Computed values

PBE0-D3(BJ) gives gaseous TaF4(OtBu) a shortest center-to-ligand Ta-F distance of 1.864 angstrom, a maximum centre–ligand Ta–F bond distance of 1.882 angstrom, a r(Ta-O) between the central atom and the ligand of 1.819 angstrom, an IAO charge on the central Ta of 2.15 e and a net Bader charge on the Ta center of 3.19 e.
PBE0-D3(BJ) gives gaseous TaF5(SMe2) a shortest center-to-ligand Ta-F distance of 1.849 angstrom, a maximum centre–ligand Ta–F bond distance of 1.890 angstrom, a r(Ta-S) between the central atom and the ligand of 2.716 angstrom, an IAO charge on the central Ta of 2.14 e and a net Bader charge on the Ta center of 3.22 e.
PBE0-D3(BJ) gives gaseous TaF4(NiPr2) a shortest center-to-ligand Ta-F distance of 1.874 angstrom, a maximum centre–ligand Ta–F bond distance of 1.885 angstrom, a r(Ta-N) between the central atom and the ligand of 1.914 angstrom, an IAO charge on the central Ta of 2.06 e and a net Bader charge on the Ta center of 3.09 e.
PBE0-D3(BJ) predicts that gaseous TaF4Cl has a shortest center-to-ligand Ta-F distance of 1.840 angstrom, a maximum centre–ligand Ta–F bond distance of 1.872 angstrom, a r(Ta-Cl) between the central atom and the ligand of 2.261 angstrom, an IAO charge on the central Ta of 2.07 e and a net Bader charge on the Ta center of 3.12 e.
ωB97X-D3(BJ) gives gaseous TaF5(thf) (name: pentafluoro(tetrahydrofuran)tantalum) a shortest distance from the central tantalum atom to a ligand fluorine atom of 1.856 angstrom, a longest Ta–F distance from the central atom to a ligand of 1.891 angstrom, an internuclear separation R(Ta–O) of 2.187 angstrom, a smallest angle subtended at tantalum by two bonded fluorine atoms of 88 °, a θ_max(F–Ta–F) of 166 ° and a smallest ∠(F–Ta–O) of 82 °.
PBE0-D3(BJ) gives gaseous TaF5 a shortest center-to-ligand Ta-F distance of 1.839 angstrom, a maximum centre–ligand Ta–F bond distance of 1.873 angstrom, an IAO charge on the central Ta of 2.27 e and a net Bader charge on the Ta center of 3.25 e.
PBE0-D3(BJ) predicts that gaseous TaF5(AsH3) has a shortest center-to-ligand Ta-F distance of 1.841 angstrom, a maximum centre–ligand Ta–F bond distance of 1.876 angstrom, a r(Ta-As) between the central atom and the ligand of 2.898 angstrom, an IAO charge on the central Ta of 2.15 e and a net Bader charge on the Ta center of 3.21 e.
ωB97X-D3(BJ) predicts that gaseous TaF4(SMe) (name: tetrafluoro(methanethiolato)tantalum) has a shortest distance from the central tantalum atom to a ligand fluorine atom of 1.861 angstrom, a longest Ta–F distance from the central atom to a ligand of 1.885 angstrom, an internuclear separation R(Ta–S) of 2.342 angstrom, a smallest angle subtended at tantalum by two bonded fluorine atoms of 91 °, a θ_max(F–Ta–F) of 176 ° and a smallest ∠(F–Ta–S) of 86 °.